Simulation summary

- L10 MnPt, element: Pt: DFT (r2SCAN) mean screening shift of Pt 4f7/2 0.68 eV